Computed values

an O vacancy near the interface of amorphous ZrO2 on amorphous Al2O3, 3.1 Å into the amorphous ZrO2 from interface 2, at a site bonded to 2 Zr | HSE06 (remark: one site in one model; the glass itself may hold the carrier; not converged with the cell's size; this method missed its lab check) | defect level (+1/0) above E_V of a-ZrO2: 4.49 eV | trap level (+1/0) below E_C of a-ZrO2: 0.58 eV | defect level (+1/0) above E_V of a-Al2O3: 4.10 eV | trap level (+1/0) below E_C of a-Al2O3: 1.34 eV